CaPd5 [P6/mmm, hexagonal]; DFT (r2SCAN); shear modulus 52 GPa; Young's modulus 138 GPa
BiMg2VO6 [Pnma, orthorhombic]; r²SCAN+rVV10; shear modulus 44 GPa; Young's modulus 114 GPa
TmCuZnS3 [R3m, rhombohedral]; r²SCAN+rVV10; shear modulus 38 GPa; Young's modulus 99 GPa
Cs2NiGeO4 [Pca2_1, orthorhombic]; r²SCAN+U; shear modulus 22 GPa; Young's modulus 60 GPa
Mg4NiO5 [I4/mmm, tetragonal]; r²SCAN+U; shear modulus 129 GPa; Young's modulus 310 GPa
Ba3N [P6_3/mcm, hexagonal]; r²SCAN+rVV10; shear modulus 6 GPa; Young's modulus 15 GPa
La2YCu2O4Se2 [I4/mmm, tetragonal]; DFT (r2SCAN); shear modulus 34 GPa; Young's modulus 86 GPa
NaLiYScSeS3 [R-3m, rhombohedral]; DFT (r2SCAN); shear modulus 34 GPa; Young's modulus 83 GPa
NaAlCr4O8 [F-43m, cubic]; r²SCAN+U; shear modulus 69 GPa; Young's modulus 183 GPa
Bi2Te [P-3m1, trigonal]; r²SCAN+D4; shear modulus 23 GPa; Young's modulus 57 GPa
ScZr4B4C3 [P3m1, trigonal]; DFT (r2SCAN); shear modulus 183 GPa; Young's modulus 429 GPa
Ca4Ti2Ta3N9 [P2/m, monoclinic]; DFT-PBEsol; shear modulus 156 GPa; Young's modulus 377 GPa